Calculations on the (10-12) surface of Ni2HfSb [P63/mmc] with PET-MAD yield a machine learning force field (MLFF) energy of nondissociative H2 adsorption at MLFF-relaxed geometries of -0.40 eV.